DFT results

elementary step C2H6* → C2H5* + H* at the Al/Ni-terminated (110) surface of NiAl / r2SCAN+rVV10//rev-vdW-DF2 (remark: not checked against measurements) / energy change of the surface reaction, each species adsorbed on its own 0.62 eV
amorphous In-Ga-Zn oxide (In:Ga:Zn = 1:3:2), O atom (bonded to 1 In, 1 Ga and 1 Zn; 3.49 Å from the defect) at interstitial H (charge -1; as a hydroxyl; nearest metals Ga at 2.4 Å, Zn at 2.5 Å, Zn at 2.5 Å, Zn at 2.7 Å and Ga at 2.7 Å) / DFT-r2SCAN (remark: such values missed their lab check; a learned potential made the glass; metals trap two of the electrons, and in HSE06 such forms are almost never as stable as charge +1; includes a lasting rearrangement of the glass) / ¹⁷O C_Q 2.87 MHz / asymmetry parameter of the nuclear quadrupole interaction 0.64
methylated amorphous SiO2 (a model of SiOCH), with 2.8 Si-CH3 and 1.4 OH per nm², H2 adsorbed on a full inhibitor layer of (dimethylamino)trimethylsilane (bound by SiMe3(NMe2) + H* → SiC3H9* + C2H7N; 0.7 per nm²), 1.45 nm² cell / ωB97M-V//r2SCAN+rVV10 (remark: r2SCAN+rVV10 missed its lab check on layers' densities and losses; one patch of a glass that a learned potential made; the slab may have a lower form) / adsorption energy of the intact molecule, negative when bound -0.04 eV
SiH3SiH2SiH2/TiSi(210) (Si termination, lattice parameters b < c < a) / RPBE//rev-vdW-DF2 (remark: the same calculation in rev-vdW-DF2 missed its lab check; an adsorbate has partly split) / formation energy relative to SiH4(g) and H2(g) -0.89 eV
L10 TiGa, r2SCAN-relaxed structure / DFT-r2SCAN / mean Fermi velocity vF 5.13 ×10⁵ m/s
one F atom replacing one O atom in a-InGaZnO4 cooled at a rate of 3 K ps⁻¹, Fermi level at the conduction-band minimum, relative to ½F2 and ½O2 / DD-PBE0 (remark: a learned potential made the glass; not checked against measurements; some sites trap no further electrons) / σ(E_f) over sites, q = +1 0.41 eV
amorphous mixed oxide of indium, gallium and zinc in the atomic proportions 2:1:2, O atom (bonded to 3 In and 1 Zn; to 3 In without the defect; 2.77 Å from the defect) at interstitial H (charge -1; as H on metal; nearest metals Zn at 1.8 Å, In at 1.9 Å, Zn at 2.4 Å, In at 3.3 Å and Zn at 3.4 Å) / LAK on r2SCAN geometries (remark: such values missed their lab check; a learned potential made the glass; usually not the lowest form at this charge) / ¹⁷O C_Q -1.53 MHz
Si, pair made of a substitutional C impurity and a substitutional N impurity, charge 0, spin 1/2, about C3v symmetry, nucleus: C with 3 Si at 1.90 Å, part of the defect and with the most spin / DD-PBE0 on HSE06 geometries (remark: sensitive to the k-mesh) / Voronoi atomic spin population ρ 0.405 electrons
CO(ads) → C(ads) + O(ads) on Ni(111) / RPBE//rev-vdW-DF2 / ETS − EIS, with the adsorbed reactant as initial state 3.11 eV / transition-state level on the energy profile, with the gas-phase reactant as zero 1.63 eV
(33-61) twin boundary in WC-type TaN / DFT-PBEsol (remark: not checked against measurements) / γGB 2.935 J m-2
Cu (space group Fm-3m), Al-Al pair (Al on Cu's site), 108-site supercell / DFT-r2SCAN (remark: this method missed its lab check on indium's pairs in Cu and Ag; may not be converged with the k-mesh) / binding energy of the lowest-energy configuration found (positive = attractive) 0.012 eV
hydroxylated m-ZrO2(-111) surface (4.5 bridging OH/nm²), reaction [C5H13O2Si]* + Ru(tmm)(CO)3 → [C5H13O2Si]Ru(tmm)(CO)2* + CO (Ru(tmm)(CO)3 = tricarbonyl(trimethylenemethane)ruthenium) at a full inhibitor layer of trimethoxy(propyl)silane (bound by Si(nPr)(OMe)3 + H* → SiC5H13O2* + CH4O; 2.3 per nm²), less one molecule per cell,, surface cell area 1.33 nm² / ωB97M-V//r2SCAN+rVV10 (remark: not checked against measurements; from a constrained structure, not a true saddle) / apparent activation energy relative to the separated reactants 2.27 eV / Ea from the adsorbed state 3.48 eV
HF-assisted hydrolysis of the Si–O bond in the SiO2 cluster model Si(OSiH3)F2-OSiH3 in aqueous solution, 3 added explicit waters, c(etchant) = 1 mol/L, along the associative path / LC-ωPBE-D3(BJ)/SMD//B3LYP-D4 (remark: this method missed its lab check) / free energy of the pre-reaction complex with respect to the isolated reactants at 25 °C 36.8 kJ mol⁻¹ / G_rel of the 1st TS (forming Si–O bond, 25 °C, zero at separated reactants) 52.0 kJ mol⁻¹ / G(first intermediate, adduct) − G(separated reactants) at 25 °C 40.9 kJ mol⁻¹ / relative Gibbs energy of TS2 (2 H transfers, 25 °C, separated reactants = 0) 58.0 kJ mol⁻¹ / ΔG(IM2) relative to isolated reactants (adduct, T = 25 °C) 43.5 kJ mol⁻¹ / G_rel of the 3rd intermediate (adduct, T = 25 °C, zero at isolated reactants) 58.4 kJ mol⁻¹
corundum (Al2O3), pair made of a F atom occupying an O lattice site and the H interstitial, charge -2, atom: Al with 1 H at 1.54 Å, 1 F at 1.83 Å and 3 O at 1.86 to 2.31 Å, 1.3 Å from the defect / DFT-r2SCAN (remark: leaves out electrons in basins with no nucleus) / ground-state partial charge on aluminum from Bader analysis 2.33 e / change in Al Bader charge relative to the perfect crystal -0.18 e
reaction [VO2(H2O)4]⁺ + HF ⇌ [VOF(OH)(H2O)3]⁺ + H2O in aqueous solution / ωB97M-V/SMD//B3LYP-D4 with 12 explicit outer waters plus a DLPNO-CCSD(T) correction found without them (remark: not checked against measurements, and ωB97M-V/SMD's mean absolute error on binding constants is 1.8 log units) / decadic logarithm of Keq at 25 °C -5.4
atomic N adsorbed on 4H-SiC(0001), with one OH on each top Si atom, coverage of 1.02 × 10¹⁴ cm⁻² / r2SCAN+rVV10 (remark: not checked against measurements; an idealized termination; at best metastable, as a reacted form is lower in r2SCAN+rVV10) / Ead (negative values indicate attraction to the surface) -0.08 eV / adsorption energy E_ads, with ½ E(N2) as the adsorbate reference 4.71 eV